{"compound": "InHCl", "space_group": "#139", "method": "DFT (r2SCAN)", "volume per atom [Å^3/atom]": 27}
{"compound": "InBiCl6", "space_group": "#149", "method": "vdW-DF", "lowest Γ-point phonon frequency excluding acoustic modes (imaginary reported as negative) [cm⁻¹]": 31.00}
{"compound": "Ag3Al", "space_group": "P-6m2", "method": "rSCAN", "D(E) averaged from about 0.2 eV below to about 0.2 eV above E_F [states/eV per atom]": 0.207, "⟨v_F⟩ [10⁵ m/s]": 10.91}
{"compound": "CaLa2In", "space_group": "#123", "method": "DFT (r2SCAN)", "volume per atom [Å^3/atom]": 34}
{"compound": "Sc3Ru2Tl", "space_group": "#123", "method": "SG4", "lowest Γ-point phonon frequency excluding acoustic modes (imaginary reported as negative) [cm⁻¹]": 67.17}
{"compound": "Al4PAs3", "space_group": "#121", "method": "DFT (PBEsol)", "compression modulus [GPa]": 76}
{"compound": "aluminum monoxycarbide (Al2CO)", "space_group": "#166", "method": "DFT (PBEsol)", "formation energy per atom [eV per atom]": -1.3}
{"compound": "RbNa4CuO2Se", "space_group": "P4/mmm", "method": "MACE-MPA-0 (machine-learned potential)", "formation energy per atom [eV per atom]": -1.1}
{"compound": "wurtzite zinc telluride", "method": "DFT (r2SCAN)", "ω_max(Γ) of the simulation cell [cm⁻¹]": 181.4}
{"compound": "manganese distannide (MnSn2)", "space_group": "#58", "method": "optB86b-vdW", "remark": "not the ground state", "D(E) averaged from about 0.2 eV below to about 0.2 eV above E_F [states/eV per atom]": 0.676, "spin polarization ratio near the Fermi energy [%]": -30.61, "largest on-site spin moment [Bohr magnetons]": 2.799, "measured": "MnSn2 (tetragonal, I4/mcm): ordered moment 2.3 μB (for Mn, neutron diffraction)"}
{"compound": "Ti3Mo3SnGe", "space_group": "#146", "method": "r2SCAN+SOC", "volume per atom [Å^3/atom]": 16}
{"compound": "FeIr5", "space_group": "Cmmm", "method": "TPSS", "D(E) averaged from about 0.4 eV below to about 0.4 eV above E_F [states/eV per atom]": 1.047, "largest on-site spin moment [Bohr magnetons]": 2.632}